Simulation summary

According to rev-vdW-DF2, ScInH2F2 (R3m) has an average electron effective mass of 0.32 m_0.